PBEsol gives aluminum and fluorine co-doped monoclinic Hf0.5Zr0.5O2 (P21/c) with cation-site and anion-site dopant fractions of 6.25% and 3.12% respectively (relaxed lattice parameters and positions (zero stress), one Hf15Zr15Al2O62F2 SQS, no configurational averaging) (remark: not checked against measurements) a shortest lattice parameter of the pseudocubic cell of 5.103 Å, an intermediate pseudocubic lattice parameter of 5.150 Å and a longest pseudocubic axis of 5.302 Å.
r²SCAN gives an As atom occupying a Te lattice site paired with a Cl atom occupying a Te lattice site in CdTe (most stable geometry for each charge state) (remark: not checked against measurements) an algebraically smallest eigenvalue of Pij, the elastic dipole tensor, in the 0 charge state (positive if the crystal expands) of -4.8 eV, a median of the three elastic dipole tensor eigenvalues for the defect with charge 0 (positive when the crystal tends to expand) of -4.7 eV and a largest eigenvalue of the defect force-dipole tensor at charge 0 (positive when the defect expands the lattice) of -2.5 eV.
r2SCAN on HSE06 geometries predicts that a Ga atom occupying a Si lattice site paired with Na in an interstitial position in alpha-quartz SiO2 (charge +1, spin 1/2, about C1 symmetry, nucleus: Ga with 4 O at 1.75 to 1.97 Å, part of the defect, 1.97 Å from the atom with the most spin) (remark: HSE06, which gave the structure, may spread the hole too far) has a ⁶⁹Ga quadrupolar coupling constant CQ of 51.9 MHz and an atomic spin population (Voronoi partitioning) of -0.010 electrons.
PBEsol gives the band of the umbrella of CH3 bonded to Al (one mode per cell) at the reacting site before the step AlMe2* → AlMe* + Me* (earlier: AlMe3 monomer dissociates at its bond to Me) on pristine Ru(0001) (1.0 nm² surface cell) (remark: such values missed their lab check in r2SCAN+rVV10; one Me had left the Al atom beforehand, which the equation doesn't show; other bonds also changed, which the equation doesn't show) an ω_harm of 1126 cm-1.
ωB97X-D3(BJ) gives the transition state of the gas-phase reaction Hf(CH3)2Cp2 + SiH(NH2)3 → HfH(CH3)2Cp + Si(NH2)3(cyclo[CHCHCHCHCH]) (singlet path; second reactant: a molecular model of a hydride on nitride; surface modeled: silicon nitride) (remark: another of the model's groups binds in the highest saddle, which may lie too low) an absolute frequency of the imaginary mode of 76 cm-1, a Hf–Si bond length (additional bond between the reactants) of 3.05 Å, a MBO of the extra Hf–Si bond between the two reactants of 0.27, a Hf–N bond length (additional bond between the reactants) of 2.37 Å, a MBO of the extra Hf–N bond between the two reactants of 0.48 and a C–Si bond length (additional bond between the reactants) of 2.61 Å.
r²SCAN predicts that an In atom (bonded to 5 O; to 6 O without the defect; 2.58 Å from the defect) at an O vacancy holding one H (charge +1; as H on metal; the missing O was bonded to 4 In; nearest metals In at 2.2 Å, In at 2.2 Å, In at 2.4 Å, In at 2.6 Å and In at 3.6 Å) in amorphous In-Ga oxide (In:Ga = 2:1) (remark: such values missed their lab check, which had only other elements; a learned potential made the glass) has a C_Q(¹¹⁵In) of -250 MHz and an EFG asymmetry parameter η of 0.67.
r2SCAN+rVV10 predicts that a T-phase (P42/nmc) HfO2 (001) film with 6 layers of metal ions and vacuum on both sides (planes indexed in a 3.6 Å × 3.6 Å × 5.2 Å cell, 3 O → 2 N exchanges at a coverage of 1 per 25 Å² cell on each face) (remark: not checked against measurements; the film left that phase as it relaxed, and what it became depends on the search; the bare film is only metastable) has a ΔE per 3 O → 2 N substitution (vs. bare film, NH3 in, H2O out, negative if favorable) of 5.283 eV.
r2SCAN+rVV10 gives Ga single atom + 2 V_Se (adjacent, both top layer) in free-standing 1H-WSe2 monolayer (at its adsorption site for approach from above) (remark: this method missed its lab check) a vertical displacement from the sheet midplane, upward positive of 1.45 Å.
r²SCAN gives a Ga atom (with a share of the trapped electrons; neighbours O at 1.89, 1.91 and 1.93 Å; nearest metal Zn at 2.43 Å; 4.11 Å from the defect) at interstitial H (charge -1; as a hydroxyl; nearest metals In at 2.6 Å, Zn at 2.8 Å, In at 2.8 Å, In at 2.9 Å and In at 3.0 Å) in a-InGaZnO (In:Ga:Zn = 3:1:1) (remark: not checked against measurements; a learned potential made the glass; it may ionize in a larger cell; metals trap two of the electrons, and in HSE06 such forms are almost never as stable as charge +1; includes a lasting rearrangement of the glass; without the cell's charged background, about 0.2 eV higher per unit of positive charge; with the core hole its sign may differ) an initial-state ΔBE(Ga 1s) vs. the Ga mean in the defect-free film of -0.22 eV and an initial-state Ga 1s core-level shift (CLS) from the same atom's binding energy in the pristine structure of -0.08 eV.
RPBE on r2SCAN geometries gives Ti in an interstitial position in WC [P-6m2] (remark: not checked against measurements) a heat of solution of Ti from bulk titanium of 9.35 eV.
r2SCAN+rVV10 gives one H2 molecule in silicon-rich hydrogenated amorphous silicon nitride (SiN:H) with 13% H (modelled as Si52N56H16) (at one cell's bottleneck, in a ring of 7 Si and 6 N atoms, centred 1.87 Å from the nearest atom of the undisturbed glass, closest contact H to Si 1.97 Å) (remark: not checked against measurements; the glass is a bond-switching model) a permeation activation energy EP (maximum along the most favorable pathway through the glass, measured from the free gas) of 1.59 eV, an energy barrier for diffusion along the easiest path through the glass (highest point minus lowest-energy site) of 1.57 eV and a zero-point vibrational energy correction to the permeation barrier height of 0.15 eV.
r²SCAN gives an O atom (bonded to 3 In and 1 Zn; 3.26 Å from the defect) at an O vacancy holding one H (charge -1; as H on metal; the missing O was bonded to 1 In and 2 Zn; nearest metals Zn at 1.8 Å, In at 2.4 Å, Zn at 2.4 Å, In at 3.4 Å and Zn at 3.7 Å) in amorphous ternary oxide containing indium and zinc in a mole ratio of 1 to 1 (remark: not checked against measurements; a learned potential made the glass; it may ionize in a larger cell; metals trap two of the electrons, and in HSE06 such forms are almost never as stable as charge +1; without the cell's charged background, about 0.2 eV higher per unit of positive charge; with the core hole its sign may differ) an initial-state ΔBE(O 1s) vs. the O mean in the defect-free film of 0.37 eV and an initial-state O 1s core-level shift (CLS) from the same atom's binding energy in the pristine structure of 0.03 eV.
r2SCAN+rVV10 gives a single Na adatom on uncoated TiN(100) (remark: this method missed its lab check on metal adatoms; the program warned about an electronic state) an Ead, free-atom reference (negative for exothermic adsorption) of -0.747 eV.
ωB97M-V/SMD//B3LYP-D4 predicts that the reaction in water of the H2PO4⁻ anion with the silicon nitride model compound Si(NHSiH3)2(NH2)-NHSiH3 to break the Si–N bond (1 M etchant, 3 more waters treated explicitly, associative channel) (remark: this method missed its lab check) has a ΔG of the product complex vs. separated reactants (25 °C) of -20.0 kJ mol⁻¹.
r²SCAN predicts that Ge on La's site in hexagonal La2O3 [P-3m1] (net spin 1 μB at charge 0 and 0 μB at charge -1, in a metastable form at charge -1) (remark: one charge is never the lowest (negative U); from an extrapolated curve; such barriers missed their lab check, and real ones can be far lower) has a classical activation energy for electron capture at charge 0, from the CC diagram of 0.06 eV.
r²SCAN predicts that N on O's site in HfZrO4 [Pc] (on the O site with 2 Hf + 2 Zr neighbours at a mean 2.19 Å, and after taking an electron on the O site with 2 Hf + 2 Zr neighbours at a mean 2.19 Å, net spin 0 μB at charge +5 and 1 μB at charge +4, in a metastable form at charge +4) (remark: it has rearranged away from the named sites; one charge is never the lowest (negative U); an unsure charge correction; a lower structure may be missing; this method missed its lab check) has a (5+/4+) charge transition level above the VBM of 0.10 eV and a (5+/4+) charge transition level below the CBM of 4.37 eV.
RPBE predicts that interstitial N next to a vacancy of Hf in HfAl [Cmcm] (remark: not checked against measurements; a lower pair with a displaced host atom isn't counted; only metastable, as the same atoms are lower as a pair) has a relative formation energy of N (most stable site = 0) under extreme Hf-rich conditions, at which a native defect forms at no energy cost of 3.27 eV, a relative formation energy of N (most stable site = 0) under extreme Al-rich conditions, at which a native defect forms at no energy cost of 2.09 eV and a relative formation energy of N (most stable site = 0) at chemical potentials midway between the two limits of 2.68 eV.
DD-PBE0 on HSE06 geometries gives Os on Ti's site in tetragonal SrTiO3 [I4/mcm] (charge 0, spin 1, about C1 symmetry, nucleus: O with 1 Ti at 1.93 Å, 1 Os at 1.99 Å and 3 Sr at 2.67 to 2.81 Å, 1.99 Å from the atom with the most spin) (remark: some of the distortion may be the host's own) an a_iso(¹⁷O) of -0.43 MHz, an anisotropic ¹⁷O hyperfine coupling constant b (A∥ = a + 2b) of -3.59 MHz, a quadrupolar coupling constant χ of oxygen-17 of -3.84 MHz and an atomic spin population (Voronoi partitioning) of 0.056 electrons.
harmonic transition-state theory on r2SCAN+rVV10//rev-vdW-DF2 gives Al–Cl scission in adsorbed Al(CH3CH(CH2)CH3)2Cl yielding surface-bound Al(CH3CH(CH2)CH3)2 and Cl fragments on Al/Ru-terminated RuAl(110) (remark: the same calculation in rev-vdW-DF2 missed its lab check on barriers; the slab's lower magnetic state isn't used) a log10(kf/s⁻¹) at 200 °C of 9.4, a log10(kf/s⁻¹) at 300 °C of 10.1, a log10(kf/s⁻¹) at 400 °C of 10.5, a log10 of the reverse rate constant in s⁻¹ at 300 °C, per site at unit coverages of 10.7 and a log10 of the fraction of gas-phase collisions with the surface that lead to reaction at 300 °C of 0.0.
r2SCAN+rVV10 predicts that the reaction HCl(g) → Cl(surface) + 1/2 H2(g) on AlN(10-10) slab, initially bare, with Cl surface coverage of 2.2 atoms per square nanometre (0.93 nm² supercell) (remark: not checked against measurements) has a mean ΔE_rxn from zero up to this coverage of -1.14 eV.
LAK on r2SCAN geometries predicts that an O atom (bonded to 3 In and 1 Zn; 2.80 Å from the defect) at an O vacancy (charge 0; the missing O was bonded to 3 In; nearest metals In at 1.7 Å, In at 2.1 Å, In at 3.4 Å, In at 3.6 Å and In at 3.8 Å) in amorphous ternary oxide containing indium and zinc in a mole ratio of 2 to 1 (remark: such values missed their lab check; a learned potential made the glass; it may ionize in a larger cell; the sign means little, as η is near 1) has a ¹⁷O NMR quadrupolar coupling parameter C_Q of -2.08 MHz.
r²SCAN gives the recoil ejection of F from the surface of fluorinated monoclinic ZrO2(-111), with 18.0 F per nm² (kick along the outward normal to the F atom, which has 1 F-Zr bond to the surface and is outermost, 1.33 nm² cell at 0 K) (remark: not checked against measurements) an unrelaxed binding energy of F (cost of removal as a neutral atom, all atoms fixed) of 6.61 eV.
r2SCAN ΔSCF on r2SCAN+rVV10 geometries gives a surface Ir atom (bonded to 9 Ir, and to Cl of the adsorbate; 1.2 Å below the adsorbate-free surface's top heavy atom; one of 2 alike) beside intact adsorbed WOCl4 on Ir(111)-(2×2) with 0.25 ML of O in fcc sites (adsorbed at an areal density of 0.98/nm²) (remark: its lab check passed, but had no case like this; partly dissociated, with a bond stretched by over 18%; at best metastable, as a reacted form is lower; a bond of the surface opens) an Ir 4f7/2 binding energy (referenced to the Fermi level, calibrated to one measured line) of 60.52 eV, an EB(Ir 4f7/2) − EB(substrate Ir 4f7/2) of -0.29 eV, an Ir 4f7/2 BE shift from the substrate line (initial-state part only) of -0.33 eV and a relaxation contribution to the Ir 4f7/2 chemical shift with respect to the substrate peak of 0.04 eV.
LDA predicts that polar orthorhombic HfO2 (space group 29) with cation-site Ca at 6.25% and compensating O vacancies on 3.12% of the O sublattice ((111) layer under equibiaxial strain of -2%, one Hf30Ca2O62 special quasi-random cell, domain-wall-free switching with interchange of spacer and polar sublayers) (remark: not checked against measurements) has a ferroelectric switching energy barrier of 69.5 meV per formula unit, an energy offset of the reversed-polarization state from the starting state, without dopant migration of 55.5 meV per formula unit and a half the switched polarization along c of 52.7 μC/cm2.
LAK on r2SCAN geometries gives an O atom (bonded to 1 Ga and 3 Zn at 1.88 to 2.17 Å) in amorphous ternary oxide containing gallium and zinc in a mole ratio of 1 to 2 (defect-free quenched configuration #5) (remark: such values missed their lab check; a learned potential made the glass) a ¹⁷O NMR quadrupolar coupling parameter C_Q of 1.75 MHz.
HSE06 predicts that an Os atom occupying a Mg lattice site in MgO (charge +2, spin 1, about D4h symmetry, nucleus: O with 1 Os at 1.98 Å and 5 Mg at 2.17 to 2.30 Å, 1.98 Å from the atom with the most spin, mean of 2 alike) has an a_iso(¹⁷O) of -4.82 MHz, an anisotropic ¹⁷O hyperfine coupling constant b (A∥ = a + 2b) of 6.34 MHz, a quadrupolar coupling constant χ of oxygen-17 of -3.42 MHz, an EFG asymmetry parameter η of 0.00, an atomic spin population (Voronoi partitioning) of 0.146 electrons and a local s-channel spin population (PAW-sphere projection) of 0.002 electrons.
PBEsol on HSE06 geometries predicts that Li on Zn's site next to Na on Zn's site in wurtzite ZnO [P63mc] (charge -1, spin 1/2, about C1 symmetry, nucleus: O with 2 Zn at 1.99 to 2.01 Å, 1 Li at 2.04 Å and 1 Na at 2.28 Å, with the most spin) has an a_iso(¹⁷O) of -15.5 MHz, an anisotropic ¹⁷O hyperfine coupling constant b (A∥ = a + 2b) of -54.0 MHz, a quadrupolar coupling constant χ of oxygen-17 of -3.77 MHz and an atomic spin population (Voronoi partitioning) of 0.380 electrons.
LAK on r2SCAN geometries gives an O atom (bonded to 1 In and 2 Ga; 3.16 Å from the defect) at an O vacancy holding one H (charge +1; as H on metal; the missing O was bonded to 1 In, 1 Ga and 1 Zn; nearest metals Ga at 1.9 Å, In at 2.1 Å, Zn at 2.2 Å, Ga at 3.5 Å and Zn at 3.6 Å) in amorphous In-Ga-Zn oxide (In:Ga:Zn = 1:4:1) (remark: such values missed their lab check; a learned potential made the glass) a ¹⁷O NMR quadrupolar coupling parameter C_Q of 4.41 MHz.
r2SCAN+rVV10 gives the ligand transfer F* + SiHCl(CH3)2 → H* + SiFCl(CH3)2, which hands H to a top Al atom (originally bonded to 4 F and 2 O) on amorphous AlOF (a-AlOF) (1.39 nm² supercell) (remark: one site of one small amorphous model; the starting site has a lower form) a hydrogen-aluminum distance in the transition-state geometry, for the bond that forms of 1.73 Å, a silicon-fluorine distance in the transition-state geometry, for the bond that forms of 1.90 Å, a r(Si-H) at the TS, bond broken of 1.72 Å and a ν_imag of the transition state (lower bound) of 36 cm-1.
HSE06-D3(BJ) on r2SCAN+rVV10 geometries predicts that a bilayer of α-In2Se3-type Al2Se3 (fourfold side down) sliding from AbBcA BcCaB to AbBcA CaAbC stacking (stacking order: bottom → top, anions: uppercase) (remark: not checked against measurements) has a change in electrostatic potential difference across the slab (vacuum above minus vacuum below) of -26.1 mV and a 2D ferroelectric polarization (half the magnitude of the out-of-plane dipole change per area on switching) of 0.116 pC/m.
B3LYP-D4/C-PCM with no outer waters gives aqueous [Fe(C2H7O7P2)(H2O)5]⁺ (octahedral, quintet, ligand bound by 1 phosphoryl O, protonated at alcohol O and phosphoryl O ×3; ligand, in any protonation state: 1-hydroxyethane-1,1-diphosphonate) a d(O–H) of the most positively charged hydrogen of 0.974 Å, a ZPE of 637.2 kJ mol⁻¹ and a Fe coordination number of 6.
HSE06 on r2SCAN+rVV10 geometries gives perovskite CaTiO3 with 4 Bi for Ca and 4 Sc for Ti in 8 formula units (one quasi-random cell, stress-free) (remark: not checked against measurements; the perovskite cell's tilts and polarity may come from its cation order) a ΔEf w.r.t. 0.5 CaTiO3 + 0.5 BiScO3 (both perovskite) of 103.8 meV per formula unit.